DFT results

compound  symmetry  case  method  remark  result
zinc-blende InP  F-43m  complex formed by a Sn substitutional on In and the P vacancy, charge +1, spin 1/2, about Cs symmetry, nucleus: P with 3 In at 2.56 to 2.57 Å and 1 Sn at 2.61 Å, 4.91 Å from the atom with the most spin, mean of 2 alike  DD-PBE0 on HSE06 geometries  this charge is never the stable one; the isotropic part lacks core polarization  isotropic ³¹P hyperfine coupling constant 119 MHz; b(³¹P) (A∥ = a + 2b) 14.9 MHz
monoclinic HfO2  -  complex formed by an Y substitutional on Hf and a Cu interstitial defect, charge -2, atom: Cu with 4 O at 1.94 to 2.47 Å and 5 Hf at 2.55 to 2.82 Å, part of the defect  PBEsol ΔSCF on r²SCAN geometries  such values missed their lab check, which had only other elements  Cu 2p BE shift referenced to the copper-on-hafnium defect with charge -3 2.14 eV
zinc-blende SiGe  F-43m  W interstitial defect, an ordered alloy, charge +1, spin 1/2, about C3v symmetry, nucleus: Ge with 4 Si at 2.40 Å, 4.92 Å from the atom with the most spin  r²SCAN on HSE06 geometries  sensitive to the k-mesh; the isotropic part lacks core polarization  isotropic ⁷³Ge hyperfine constant -20.0 MHz; uniaxial part (A∥ − A_iso)/2 of the Ge-73 hyperfine tensor -3.99 MHz
Pt  Fm-3m  isolated 1.13 nm thick (111) slab, 5 atomic layers, with 7.5 H atoms/nm² adsorbed in an ordered layer on the top face  PBEsol  -  H height above the topmost atom of the film 0.89 angstrom; minimum distance between adsorbed H and its nearest Pt neighbor 1.85 angstrom
4H-SiC  P63mc  complex formed by a Mg substitutional on Si and a F interstitial defect, on the hexagonal site of Si, net spin 1 μB at charge -2 and 0 μB at charge -3  HISS  one charge is never the lowest (negative U); the pair isn't bound at some charges; such values missed their lab check  relaxation energy in charge state -2, from the equilibrium geometry of charge state -3 0.70 eV; Huang–Rhys factor S for relaxation in charge state -2 from the geometry of charge state -3 14; ħΩ (charge -2, -2/-3 configuration coordinate) 48 meV; relaxation energy in charge state -3, from the equilibrium geometry of charge state -2 0.84 eV; Huang–Rhys factor S for relaxation in charge state -3 from the geometry of charge state -2 13; ħΩ (charge -3, -2/-3 configuration coordinate) 59 meV
wurtzite CdSe (P63mc) with Cl on 2.78% of the Se sites (4.9×10²⁰ cm⁻³)  -  periodic array of neutral dopants, at the undoped r2SCAN+rVV10 lattice, no spin-orbit coupling  LAK on r²SCAN geometries  the same calculation in HSE06 missed its lab check  increase in the optical gap ΔEg,opt (undoped host, rigid bands, equal electron density) 1.159 eV; rigid-band electron optical effective mass of the undoped host at equal carrier density 0.337 m_0; ħω_p (unscreened, undoped host in the RBA, equal electron density) 1.41 eV
pristine Ni(111)  -  band of the symmetric Ni-Cl stretch of Cl bonded to three Ni (mixed with the motion of the slab's own bonds; one mode per cell) at the reacting site after the step MoO2Cl2 → MoO2Cl* + Cl*, 0.8 nm² cell  PBEsol  not checked against measurements; the product may have lower forms  IR intensity per cell with the field normal to the surface 0.6 km/mol
hexagonal GaN  -  complex formed by a Li substitutional on Ga and a F interstitial defect, net spin 0 μB at charge -1 and 1 μB at charge -2  HISS  a lower electronic state was found; such values missed their lab check  relaxation energy in charge state -1, from the equilibrium geometry of charge state -2 2.70 eV
Si30C10O55H30 model of organosilicate glass (SiCOH) with a methyl-to-silicon ratio of 1:3  -  reaction Si-CH3 + H2S → Si-SH + CH4 of one molecule with one Si-CH3 bond, at one 1.84 Å bond picked as typical, with the attacked Si bonded to 3 O and 1 C, and the leaving C to 3 H and 1 Si at angles of 107°, 113° and 114° to the bond  transition-state theory on r²SCAN+rVV10  not checked against measurements; the glass is a bond-switching model; no tunnelling or back reaction  decadic logarithm of the kinetic prefactor in s⁻¹ with the zero-point vibrational term at 25 °C 11.5; log10 of the rate constant in s⁻¹ from the pre-reaction complex at 400 °C -9.0; log10 of the reaction rate per bond in s⁻¹ at 400 °C, in equilibrium with the gas at 1 bar -12.2; decadic logarithm of the kinetic prefactor in s⁻¹ with the zero-point vibrational term at 400 °C 11.1; log10 of the rate constant in s⁻¹ from the pre-reaction complex at 900 °C -0.6; log10 of the reaction rate per bond in s⁻¹ at 900 °C, in equilibrium with the gas at 1 bar -4.6
reconstructed variant of F-bearing amorphous Al2O3  -  recoil ejection of F from the surface, kick along the outward normal to the F atom, which has 2 F-Al bonds to the surface and lies 1.58 Å below the highest atom, 1.11 nm² cell at 0 K  r²SCAN molecular dynamics  not checked against measurements; a learned potential made the glass; from the kinematics of one elastic head-on hit from behind, so not a sputtering threshold  lowest helium ion kinetic energy that can impart the threshold recoil 15.9 eV; lowest neon ion kinetic energy that can impart the threshold recoil 9.13 eV; lowest argon ion kinetic energy that can impart the threshold recoil 10.4 eV; lowest krypton ion kinetic energy that can impart the threshold recoil 15.1 eV; lowest xenon ion kinetic energy that can impart the threshold recoil 20.6 eV; minimum electron kinetic energy needed to reach the recoil threshold 73.6 keV
amorphous In2O3  -  O atom (bonded to 4 In; 3.99 Å from the defect) (the higher in shift of 2 such) at interstitial H (charge -1; as a hydroxyl; nearest metals In at 2.4 Å, In at 2.5 Å, In at 2.7 Å, In at 2.9 Å and In at 2.9 Å)  r2SCAN  not checked against measurements; a learned potential made the glass; it may ionize in a larger cell; metals trap two of the electrons, and in HSE06 such forms are almost never as stable as charge +1; includes a lasting rearrangement of the glass; without the cell's charged background, about 0.2 eV higher per unit of positive charge; with the core hole its sign may differ  initial-state contribution to the O 1s binding energy shift from the average over O atoms in the defect-free film 0.40 eV; initial-state oxygen 1s core-electron binding energy minus that of the same atom without the defect 0.32 eV
HfZrO4  Pc  complex formed by a W substitutional on Hf and an Y substitutional on Zr, an ordered alloy, in its lowest form at each charge  r2SCAN  not checked against measurements  relaxation volume of the defect with charge +1, electron chemical potential at the VBM 2.7 Å^3; defect relaxation volume in charge state +1 at EF = E_CBM 4.8 Å^3; strain derivative of the defect formation energy, dE_f/dε, for biaxial tension in the (001) plane, q = +1, EF at the VBM -60 meV/%; strain derivative of the defect formation energy under uniaxial tension along [100], charge state +1, Fermi level at the VBM -49 meV/%
a single Y adatom on bare θ-TaN(0001), ending in Ta  -  -  rev-vdW-DF2  -  shortest distance to an Ta atom at the transition state of the lowest-barrier hop 2.99 angstrom; adatom height at the transition state of the easiest hop, relative to the clean surface's outermost atom 2.47 angstrom; Bader charge at the transition state of the lowest-barrier hop 1.03 e; absolute Hirshfeld spin moment of the adatom at the saddle point of the easiest hop 0.00 μB
2H-MoSe2  P63/mmc  Mn on Mo's site  HSE06  this method missed its lab check  highest stable charge q 1 e
cubic BN  -  complex formed by a S substitutional on N and a H interstitial defect, charge +1, spin 1/2, about Cs symmetry  r²SCAN on HSE06 geometries  this charge is never the stable one  sum of B atomic spin populations 0.56 electrons; sum of H atomic spin populations 0.13 electrons; sum of N atomic spin populations 0.27 electrons; sum of S atomic spin populations 0.03 electrons
the reaction Ni(iPr-amd)2* → Ni(CH3CH(CH3)NC(CH2)NCH(CH3)CH3)(iPr-amd)* + H* on Ni/Si-terminated NiSi(111) precovered with 3.9 CH3 per nm²  -  1.54 nm² cell, iPr-amd: N,N'-diisopropylacetamidinate  harmonic transition-state theory on optB88-vdW//rev-vdW-DF2  the same calculation in rev-vdW-DF2 missed its lab check on clean surfaces' barriers; an adsorbed state may be short-lived; the surface itself rearranges; the layer rearranges into a higher form than its reference, and a lower one may exist; may be too fast, as any rise to the separated fragments isn't counted  log10 of the rate constant of the forward reaction in s⁻¹ at 200 °C -8.4; log10 of the rate constant of the forward reaction in s⁻¹ at 300 °C -5.6; log10 of the rate constant of the forward reaction in s⁻¹ at 400 °C -3.7
isolated Pd adatom on free-standing 1H-phase monolayer MoS2 with one S vacancy in the top surface, strained biaxially by +6% (tensile)  -  -  rev-vdW-DF2 on r²SCAN+rVV10 geometries  not checked against measurements; from below, a trap on the path costs more to leave  penetration barrier from above, relative to the landing site 2.39 eV; through-layer migration barrier for an atom landing on the lower face, relative to its landing site 0.50 eV
ZnInGaO4  R3m  Nb substitutional on In, ordered model, charge +2, no free-carrier scattering, 1e20 defects/cm³  HSE06 (partly with r²SCAN force constants) + T-matrix and Boltzmann transport  the same calculation in r2SCAN missed its lab check on dopants that give free carriers; the change in the bonds probably reaches beyond the atoms calculated; the real, disordered material conducts heat much less well  average phonon-defect scattering rate at 3 THz due to the mass difference only 9.6 ns⁻¹
bare MgO(100)  -  B atom (bonded to 3 F, and to O of the surface) of intact adsorbed BF3, coverage 0.71 per nm²  r²SCAN ΔSCF on r²SCAN+rVV10 geometries  its lab check passed, but had no case like this  EB(B 1s) (adsorbate-free surface E_vac = 0, calibrated to one experimental line) 198.77 eV
clean gold (111) surface  -  ordered monolayer of the phosphonic acid C18H39O3P (R-PO(OH)2 → RPO3* + H2, R = octadecyl), 4.58 molecules per nm², 1 per cell  optB88-vdW on rev-vdW-DF2 geometries  this kind of calculation missed its lab check; such changes were mostly too negative; noisy by about 0.05 eV; without the herringbone reconstruction  Φ_coated − Φ_uncoated 0.03 eV
wurtzite ZnO  P63mc  N on O's site next to S on O's site, charge +2, C1 symmetry, local vibrational mode: the 2nd highest of 4, shared by the defect's S and N, in a phonon gap  r2SCAN  its lab check passed, but had no case like this  harmonic ¹⁴N → ¹⁵N isotope shift for the defect N atom -5.0 1/cm; isotopic shift of the harmonic frequency on replacing the defect's ³²S with ³⁴S -1.4 1/cm
SiO2(101) (α-cristobalite, 4.9 NH2/nm²)  -  band of the symmetric N-H stretch of NH2 bonded to Si (2 modes per cell) at the reacting site after the step N-H* + HfCl4 → N-HfCl3* + HCl, 1.6 nm² cell  rev-vdW-DF2  not checked against measurements; one of several forms of this termination; the product may have lower forms  IR intensity per cell with the field normal to the surface 9.7 km/mol
HfB2  P6/mmm  Ag migration by the interstitial mechanism  optB86b-vdW on r²SCAN geometries  not checked against measurements  E_int − E_min, with E_int for the true interstitial and E_min for the lowest-energy form, on a host site 3.72 eV
amorphous oxide of Ga and Zn in the atomic ratio 1:1  -  O atom (neighbours Ga at 1.83 Å (which has 4 O), Ga at 1.84 Å (4 O), Zn at 1.97 Å (3 O); 3.55 Å from the defect) at an O vacancy with one H 2.8 Å away (charge -1; as H on metal; the missing O was bonded to 2 Ga and 1 Zn; the metals nearest to the vacant site are Ga at 1.5 Å, Zn at 1.9 Å, Ga at 2.1 Å, Zn at 3.3 Å and Ga at 3.4 Å)  r2SCAN  not checked against measurements; a learned potential made the glass; metals trap two of the electrons; without the cell's charged background, about 0.2 eV higher per unit of positive charge; with the core hole its sign may differ  initial-state contribution to the O 1s binding energy shift from the average over O atoms in the defect-free film -0.14 eV; initial-state oxygen 1s core-electron binding energy minus that of the same atom without the defect -0.95 eV
polar o-HfO2 co-doped on the cation sublattice with Al (6.25%) and W (3.12%)  -  stress-free, one quasi-random Hf29Al2WO64 cell  r²SCAN+rVV10  -  ECN(Al) 5.6; mean bond distance of Al to its bonded neighbours 1.963 angstrom; ECN(Hf) 6.6; mean bond distance of Hf to its bonded neighbours 2.124 angstrom; ECN(W) 5.9; mean bond distance of W to its bonded neighbours 1.942 angstrom
single Au adatom at an A step (with a square microfacet) of Re(0001)  -  -  transition-state theory on RPBE with r²SCAN+rVV10's prefactor  the same calculation in r2SCAN+rVV10 missed its lab check on barriers  edge-diffusion jump rate per path along the base of the step at 25 °C 160000 s⁻¹; edge-diffusion jump rate per path along the base of the step at 100 °C 4.7e+06 s⁻¹; edge-diffusion jump rate per path along the base of the step at 250 °C 2.2e+08 s⁻¹; edge-diffusion jump rate per path along the base of the step at 400 °C 1.8e+09 s⁻¹
hydroxylated (010) face of beta-Ga2O3 bearing 5.8 terminal and 5.8 bridging OH groups per square nanometer  -  surface Ga atom (bonded to 5 O, and to N of the adsorbate; 1.7 Å below the adsorbate-free surface's top heavy atom) beside the adsorbed product of the step O-H* + Zr(NMe2)4 → O-Zr(NMe2)3* + HNMe2, coverage 0.73 per nm²  HSE06 ΔSCF on r²SCAN+rVV10 geometries  its lab check passed, but had no case like this; the product may have lower forms  ΔBE(Ga 2p3/2) vs. the substrate peak -0.41 eV
reaction of SiF3(Si(GeH3)2(SiH3)) with H2O in water to form SiF3(OH) and SiH(GeH3)2(SiH3)  -  undissociated molecules at 1 mol/L in pure water, no explicit solvent  LC-ωPBE-D3(BJ)/SMD//B3LYP-D4  checked against only a few measurements  change in Gibbs energy on reaction at 25 °C -89.9 kJ mol⁻¹
amorphous In-Ga-Zn oxide (In:Ga:Zn = 3:2:1)  -  Ga atom (bonded to 4 O; 2.88 Å from the defect) at interstitial H (charge -1; as a hydroxyl; nearest metals Ga at 2.3 Å, In at 2.3 Å, In at 2.6 Å, In at 2.9 Å and Ga at 2.9 Å)  HSE06 on r²SCAN geometries  such values missed their lab check; a learned potential made the glass; it may ionize in a larger cell; metals trap two of the electrons, and in HSE06 such forms are almost never as stable as charge +1  quadrupole interaction constant C_Q of the ⁷¹Ga nucleus 16.1 MHz
amorphous oxide of In and Zn in the atomic ratio 1:3  -  O atom (of a hydroxyl; neighbours Zn at 2.06 Å (which has 4 O), Zn at 2.07 Å (4 O), In at 2.18 Å (6 O); H at 0.979 Å; 0.98 Å from the defect) at interstitial H (charge +1; as a hydroxyl; nearest metals Zn at 2.3 Å, Zn at 2.5 Å, Zn at 2.5 Å, Zn at 2.5 Å and In at 2.6 Å), 1 eV broadening, energy scale calibrated to ZnO's measured peak  LAK with a full core hole on r²SCAN geometries  such values missed their lab check; a learned potential made the glass  O K-edge absorption onset at a cross section of 0.25 Mb 533.67 eV; centre of gravity of the oxygen K-edge X-ray absorption spectrum over 528–548 eV 539.22 eV; O K-edge NEXAFS peak energy (sole peak) 537.5 eV
bare Mo(110)  -  band of the antisymmetric C-H stretch of CH3 bonded to Al (2 modes per cell) at the reacting site after the step AlMe2(OiPr) → AlMe(OiPr)* + Me*, 1.1 nm² cell  r²SCAN+rVV10  such values missed their lab check in r2SCAN+rVV10; the product may have lower forms  ω_harm (lowest mode of the band) 3083 1/cm; upper end of the band's harmonic frequency range 3090 1/cm
wurtzite AlN  -  complex formed by a Ca substitutional on Al and a S substitutional on N, in its lowest form at each charge  HSE06  not checked against measurements  lowest eigenvalue of the elastic dipole tensor in charge state +1, with the Fermi level at the VBM (positive for lattice expansion) 30.7 eV; second-largest principal value of the elastic dipole tensor Pij at q = +1 with the Fermi level at the valence band edge (positive sign for expansion) 31.0 eV; P1 in the +1 charge state for EF = Ev (elastic dipole principal values ordered P1 ≥ P2 ≥ P3, positive for dilatation of the crystal) 32.2 eV